DFT (r2SCAN) gives ZnHf3O [Cmcm] a volume of 16.2 Å³ per atom.
DFT (r2SCAN) gives a (103)-oriented surface of Bi2Sc3S [Immm] a work function of 3.75 eV.
a search for hops corrected in HSE06 (with a learned potential, which alone relaxed some or all structures) gives FeBaF4 [Cmc2_1] (remark: here with no correction for the supercell's size) a migration barrier for F by vacancies in all three directions, by HSE06 of 0.553 eV.
r2SCAN, against HSE06's band edges predicts that a F interstitial (F_i) in MoCu2O4 [Fddd] has a defect's acceptor level, above the valence-band top of 0.53 eV and a defect's deepest level, from the nearer band edge of 0.53 eV.
r2SCAN+rVV10 predicts that BiHgCs [P6_3/mmc] has a net moment of 0.00 μB per atom.
r2SCANh predicts that AlLiRb2H6 [P-3m1] has a volume of 14.5 Å³ per atom.
hybrid DFT (HSE06) predicts that GaBe7Cd24Se32 [P-43m] has a computed band gap of 0.00 eV.
r2SCAN+rVV10 predicts that Pb4P3 [R-3m] has a net moment of 0.00 μB per atom.
DFT (r2SCAN) predicts that Ti3O4 [I4/mmm] (face: (1 0 0), rich: O) has a surface energy of the lowest termination of (100) at the O-rich limit of 1.06 J/m².
r2SCAN+rVV10 predicts that a (311)-oriented surface of ZrCs2O3 [Cmcm] has a surface energy of 0.57 J/m².
DFT (r2SCAN) gives NiSi2P3 [Imm2] a volume of 17.1 Å³ per atom.
r2SCAN+rVV10 predicts that Zn4MgO5 [I-4m2] has a density of 5.19 g/cm³, an energy above competing phases of 38 meV/atom and a cohesive energy of 4.18 eV/atom.
DFT (r2SCAN) predicts that TiFeGe2 [Pbam] has a largest atomic moment of 2.43 μB, a magnetisation of 0.00 T, a size of the spin polarisation at Fermi level of 0.00 % and a lead of parallel spins over the best other order of -39 meV per magnetic atom.
DFT (r2SCAN) gives Pb2Ca3BaO8 [Pm] a density of 6.39 g/cm³, an energy above competing phases of 40 meV/atom and a cohesive energy of 4.89 eV/atom.
DFT (r2SCAN) predicts that D019 Fe3Ge [P6_3/mmc] has an energy of the cheapest swap of two unlike atoms of 1.65 eV.
DFT (r2SCAN) gives Sn2CuCoZr2 [I-42d] a density of 7.76 g/cm³, an energy above competing phases of -81 meV/atom and a cohesive energy of 4.95 eV/atom.
hybrid DFT (HSE06) predicts that BeHgS2 [I-42d] has a computed least direct gap of 2.49 eV.
DFT (r2SCAN) predicts that a (111)-oriented surface of spinel Rh2MgO4 has a surface energy of 1.97 J/m².
the study of a defect (r2SCAN, against HSE06's band edges) gives a Ni interstitial (Ni_i) in SnBe2SiP4 [I-4] a defect's formation energy in mid-gap, under the growth that favours it of 1.62 eV and an interstitial's formation energy in mid-gap, from its element of 1.04 eV.
DFT (r2SCAN) gives a (10-10)-oriented surface of Sr3Ga3Ge2TaO14 [P321] a surface energy of 0.99 J/m².
the study of doping limits (r2SCAN+rVV10, against HSE06's band edges) predicts that Tm2SrO4 [Pnma] has a n-type doping limit below the conduction-band bottom of 0.19 eV and a p-type doping limit above the valence-band top of 0.36 eV.
r2SCAN+rVV10 gives Ca2Sr2As2O [I4/mmm] a volume of 24.2 Å³ per atom.
DFT (r2SCAN) predicts that InIr2Sc [P4/mmm] has a volume of 16.5 Å³ per atom.
DFT (r2SCAN) predicts that a (001)-oriented surface of Al2Mo [Fddd] has a work function of 4.31 eV.